crystal  space group  case  functional  remark  ΔEf [eV]
Ca2Mg3Zn  P6_3/mmc, No. 194  neutral nitrogen interstitial (N_i), 36-atom supercell, referenced to the pure elements  PET-MAD-S 1.6 (machine-learned potential)  -  -1.37
InNbO3  -  neutral niobium vacancy defect (Vac_Nb) in a sheet, 30-atom supercell, referenced to the pure elements  r2SCAN meta-GGA  doubtful  7.35